PW6B95-D3(BJ)//ωB97X-D3(BJ) gives the reactant complex of the gas-phase oxidative addition CoCp(CO) + N2H4 → Co(NH2)2Cp(CO) (triplet) (remark: not checked against measurements) an enthalpy at 298 K relative to the separated reactants of -55.7 kJ/mol.
B3LYP-D4/C-PCM with 12 explicit outer waters predicts that [Pb(C$_{5}$H$_{7}$O$_{2}$)(H$_{2}$O)$_{3}$]⁺(aq) (roughly square pyramidal, singlet, ligand bound by 2 carbonyl O; ligand, in any protonation state: acetylacetonate) has a mean bond length from Pb to the ligand's carbonyl O of 2.401 Å, a mean bond length from Pb to water of 2.703 Å, a number of hydrogen bonds donated to the outer waters of 6 and a number of hydrogen bonds accepted from the outer waters of 5.